DFT results

## TiSi4C5 (I-4)
LAK results
remark: doubtful: it includes the strain energy of another functional's geometry
formation energy from the elements: -0.21 eV atom⁻¹

## Zr4RuAlC2 (P-6m2)
r²SCAN results
formation energy from the elements: -0.67 eV atom⁻¹

## TiNbO4 (Cmmm)
mBEEF results
formation energy from the elements: -3.03 eV atom⁻¹

## Y4Si3Ge (Cm)
PET-OMat-S (machine-learned potential) results
formation energy from the elements: -0.86 eV atom⁻¹

## BeAg2SnS4 (I-42m)
TPSS results
remark: doubtful: it includes the strain energy of another functional's geometry
formation energy from the elements: -0.39 eV atom⁻¹

## Zr3Ru3Ir3Al2In (Imm2)
optB86b-vdW results
remark: doubtful: it includes the strain energy of another functional's geometry
formation energy from the elements: -0.77 eV atom⁻¹

## Hf2WPt (Fm-3m)
r²SCAN+D3(BJ) results
formation energy from the elements: -0.52 eV atom⁻¹

## W3Zn2CdGa6 (Fmmm)
PBEsol results
formation energy from the elements: 0.12 eV atom⁻¹

## V2Ni4Al3Ga3 (I4/mmm)
MACE-MPA-0 (machine-learned potential) results
formation energy from the elements: -0.41 eV atom⁻¹

## V4NbC4 (I4/m)
PBEsol results
formation energy from the elements: -0.58 eV atom⁻¹

## Y3InN (Pm-3m)
BEEF-vdW results
formation energy from the elements: -1.01 eV atom⁻¹

## ZrSnS3Se (P3m1)
optB88-vdW results
formation energy from the elements: -1.08 eV atom⁻¹